Q: What does r²SCAN give for an O atom (bonded to 3 In and 1 Zn; 3.84 Å from the defect) at interstitial H (charge +1; as a hydroxyl; nearest metals Ga at 2.3 Å, Ga at 2.6 Å, In at 2.8 Å, Zn at 2.9 Å and In at 3.0 Å) in non-crystalline InGaZnO$_{4}$ formed by cooling at 3 kelvin per picosecond (remark: not checked against measurements; a learned potential made the glass; includes a lasting rearrangement of the glass; without the cell's charged background, about 0.2 eV higher per unit of positive charge; with the core hole its sign may differ)?
A: The initial-state O 1s core-level binding energy shift relative to the O average in the defect-free film is 0.09 eV and the O 1s binding energy shift in the initial-state approximation, relative to the same atom without the defect is 0.25 eV.

Task: estimate the r²SCAN result for an O atom (bonded to 2 In and 1 Zn; 2.82 Å from the defect) at an O vacancy with one H 3.3 Å away (charge -1; as H on metal; the missing O was bonded to 2 Ga and 1 Zn; the metals nearest to the vacant site are Ga at 1.6 Å, In at 2.0 Å, Ga at 2.2 Å, Zn at 3.3 Å and In at 3.7 Å) in amorphous oxide with a metal composition of In:Ga:Zn = 10:1:1 (remark: not checked against measurements; a learned potential made the glass; it may ionize in a larger cell; metals trap two of the electrons, and in HSE06 such forms are almost never as stable as charge +1; includes a lasting rearrangement of the glass; without the cell's charged background, about 0.2 eV higher per unit of positive charge; with the core hole its sign may differ).
Answer: initial-state O 1s core-level binding energy shift relative to the O average in the defect-free film -0.76 eV and O 1s binding energy shift in the initial-state approximation, relative to the same atom without the defect 0.00 eV

Q: What does r²SCAN give for an O atom (bonded to 2 Ga and 2 Zn; to 2 Ga and 1 Zn without the defect; 3.21 Å from the defect) at interstitial H (charge -1; as a hydroxyl; nearest metals Ga at 2.5 Å, Zn at 2.6 Å, Zn at 2.7 Å, Ga at 2.7 Å and Ga at 3.6 Å) in amorphous Ga-Zn oxide (Ga:Zn = 1:1) (remark: not checked against measurements; a learned potential made the glass; metals trap two of the electrons; includes a lasting rearrangement of the glass; without the cell's charged background, about 0.2 eV higher per unit of positive charge; with the core hole its sign may differ)?
A: The initial-state O 1s core-level binding energy shift relative to the O average in the defect-free film is -0.17 eV and the O 1s binding energy shift in the initial-state approximation, relative to the same atom without the defect is -0.38 eV.

Q: What does r²SCAN give for an O atom (bonded to 2 In and 2 Zn; to 1 In and 2 Zn without the defect; 2.65 Å from the defect) at interstitial H (charge -1; as H on metal; nearest metals Zn at 1.7 Å, In at 1.9 Å, In at 2.3 Å, In at 3.1 Å and In at 3.4 Å) in a-In-Zn-O (cation ratio In:Zn = 5:1) (remark: not checked against measurements; a learned potential made the glass; usually not the lowest form at this charge; without the cell's charged background, about 0.2 eV higher per unit of positive charge; with the core hole its sign may differ)?
A: The initial-state O 1s core-level binding energy shift relative to the O average in the defect-free film is -0.30 eV and the O 1s binding energy shift in the initial-state approximation, relative to the same atom without the defect is 0.00 eV.

Task: estimate the r²SCAN result for an O atom (bonded to 1 Ga and 2 Zn; 2.93 Å from the defect) at an O vacancy (charge 0; the missing O was bonded to 2 Ga and 1 Zn; nearest metals Zn at 1.5 Å, Ga at 1.8 Å, Ga at 2.1 Å, Zn at 3.1 Å and Zn at 3.3 Å) in amorphous oxide with a metal composition of In:Ga:Zn = 1:1:2 (remark: not checked against measurements; a learned potential made the glass; includes a lasting rearrangement of the glass; with the core hole its sign may differ).
Answer: initial-state O 1s core-level binding energy shift relative to the O average in the defect-free film -0.27 eV and O 1s binding energy shift in the initial-state approximation, relative to the same atom without the defect -0.12 eV

Task: estimate the r²SCAN result for an O atom (bonded to 2 Ga and 2 Zn; 3.73 Å from the defect) at an O vacancy with one H 3.7 Å away (charge -1; as H on metal; the missing O was bonded to 1 Ga and 3 Zn; the metals nearest to the vacant site are Ga at 1.3 Å, Ga at 1.7 Å, Zn at 2.3 Å, Zn at 3.3 Å and Zn at 3.4 Å) in amorphous oxide with a metal composition of In:Ga:Zn = 1:3:6 (remark: not checked against measurements; a learned potential made the glass; metals trap two of the electrons, and in HSE06 such forms are almost never as stable as charge +1; without the cell's charged background, about 0.2 eV higher per unit of positive charge; with the core hole its sign may differ).
Answer: initial-state O 1s core-level binding energy shift relative to the O average in the defect-free film 0.64 eV and O 1s binding energy shift in the initial-state approximation, relative to the same atom without the defect 0.15 eV

Task: estimate the r²SCAN result for an O atom (neighbours Zn at 2.00 Å (which has 4 O), In at 2.13 Å (5 O), In at 2.19 Å (6 O), In at 2.20 Å (5 O)) in a-In-Zn-O (cation ratio In:Zn = 1:2) (defect-free quenched configuration #4) (remark: not checked against measurements; a learned potential made the glass).
Answer: initial-state O 1s core-level binding energy shift relative to the O average in the defect-free film 0.24 eV

Q: What does r²SCAN give for an O atom (bonded to 2 In, 1 Ga and 1 Zn; 3.11 Å from the defect) at an O vacancy with one H 3.0 Å away (charge -1; as H on metal; the missing O was bonded to 1 Ga and 2 Zn; the metals nearest to the vacant site are Ga at 1.6 Å, Zn at 1.7 Å, Zn at 2.0 Å, Zn at 3.0 Å and Zn at 3.2 Å) in amorphous In-Ga-Zn oxide (In:Ga:Zn = 5:1:3) (remark: not checked against measurements; a learned potential made the glass; it may ionize in a larger cell; metals trap two of the electrons, and in HSE06 such forms are almost never as stable as charge +1; without the cell's charged background, about 0.2 eV higher per unit of positive charge; with the core hole its sign may differ)?
A: The initial-state O 1s core-level binding energy shift relative to the O average in the defect-free film is 0.64 eV and the O 1s binding energy shift in the initial-state approximation, relative to the same atom without the defect is -0.15 eV.

Task: estimate the r²SCAN result for an O atom (bonded to 4 Zn; 3.23 Å from the defect) at interstitial H (charge -1; as H on metal; nearest metals Zn at 1.6 Å, Zn at 1.7 Å, Zn at 2.9 Å, Zn at 3.2 Å and Zn at 3.2 Å) in a-In-Zn-O (cation ratio In:Zn = 1:5) (remark: not checked against measurements; a learned potential made the glass; usually not the lowest form at this charge; includes a lasting rearrangement of the glass; without the cell's charged background, about 0.2 eV higher per unit of positive charge; with the core hole its sign may differ).
Answer: initial-state O 1s core-level binding energy shift relative to the O average in the defect-free film -0.46 eV and O 1s binding energy shift in the initial-state approximation, relative to the same atom without the defect 0.16 eV

Q: What does r²SCAN give for an O atom (bonded to 1 In and 2 Ga; 3.64 Å from the defect) at an O vacancy (charge 0; the missing O was bonded to 1 In and 2 Ga; nearest metals Ga at 1.6 Å, Ga at 1.6 Å, In at 2.3 Å, Ga at 3.5 Å and Ga at 3.8 Å) in amorphous oxide with a metal composition of In:Ga:Zn = 2:3:1 (remark: not checked against measurements; a learned potential made the glass; with the core hole its sign may differ)?
A: The initial-state O 1s core-level binding energy shift relative to the O average in the defect-free film is 0.22 eV and the O 1s binding energy shift in the initial-state approximation, relative to the same atom without the defect is 0.08 eV.

Q: What does r²SCAN give for an O atom (bonded to 3 Ga; 3.14 Å from the defect) at interstitial H (charge -1; as a hydroxyl; nearest metals Ga at 2.2 Å, Ga at 2.3 Å, Ga at 2.3 Å, Ga at 2.6 Å and Ga at 2.7 Å) in a-In-Ga-O (cation ratio In:Ga = 1:5) (remark: not checked against measurements; a learned potential made the glass; metals trap two of the electrons, and in HSE06 such forms are almost never as stable as charge +1; includes a lasting rearrangement of the glass; without the cell's charged background, about 0.2 eV higher per unit of positive charge; with the core hole its sign may differ)?
A: The initial-state O 1s core-level binding energy shift relative to the O average in the defect-free film is 0.15 eV and the O 1s binding energy shift in the initial-state approximation, relative to the same atom without the defect is 0.09 eV.

Q: What does r²SCAN give for an O atom (bonded to 2 In and 1 Ga; 2.99 Å from the defect) at interstitial H (charge -1; as H on metal; nearest metals Ga at 1.5 Å, Ga at 1.7 Å, Ga at 2.9 Å, In at 3.0 Å and In at 3.3 Å) in a-In-Ga-O (cation ratio In:Ga = 1:1) (remark: not checked against measurements; a learned potential made the glass; usually not the lowest form at this charge; without the cell's charged background, about 0.2 eV higher per unit of positive charge; with the core hole its sign may differ)?
A: The initial-state O 1s core-level binding energy shift relative to the O average in the defect-free film is -0.43 eV and the O 1s binding energy shift in the initial-state approximation, relative to the same atom without the defect is -0.22 eV.